Computed values

DFT-r2SCAN predicts that orthorhombic TiHf2TaO8 (space group C222, No. 21) (remark: not the ground state) has a net moment of 0.1 μB/atom.